Computed values

According to r²SCAN+rVV10, tetragonal ZrBaAs (P4/nmm, #129) has a net magnetization of 0.0 Bohr magnetons per atom.
At the r2SCAN level, monoclinic IrRb2Te3O12 (C2/m, #12) shows a net magnetization of 0.1 Bohr magnetons per atom.
According to r²SCAN+rVV10, monoclinic SrO2Br2 (C2/m, #12) has a net magnetization of 0.0 Bohr magnetons per atom.
At the r²SCAN+U+rVV10 level, monoclinic Ti2FrCl7 (P21/m, #11) shows a net magnetization of 0.0 Bohr magnetons per atom.
According to r²SCAN+rVV10, monoclinic NpNaRb2Se4 (P2/m, #10) has a net magnetization of 0.0 Bohr magnetons per atom.
At the r2SCAN level, tetragonal Ni7GeP2 (I4/mmm, #139) shows a net magnetization of 0.1 Bohr magnetons per atom.
At the r²SCAN+U level, monoclinic WK2F6 (C2/m, #12) shows a net magnetization of 0.0 Bohr magnetons per atom.
At the r2SCAN level, hexagonal RuTi6Sb2 (P-62m, #189) shows a net magnetization of 0.0 Bohr magnetons per atom.